Computed values

- bare InAs(110) surface, neutral O atom on As's site, 1.57 nm² cell: r²SCAN+rVV10 Bader charge of O in the top atomic layer -1.26 e, Bader charge of the O atom in the second atomic layer -1.27 e, Bader charge of O in the third atomic layer -1.26 e, Bader charge of the O atom in the fourth atomic layer -1.26 e, Bader charge of the O atom in the sixth atomic layer -1.26 e
- ordered AlSb0.75As0.25 [P-43m], interstitial O atom, an ordered alloy: r²SCAN+rVV10 Bader charge on O for defect charge state q = +1 -1.62 e, Bader charge on O for defect charge state q = 0 -1.62 e, Bader charge on O for defect charge state q = -1 -1.78 e, Bader charge on O for defect charge state q = -2 -1.78 e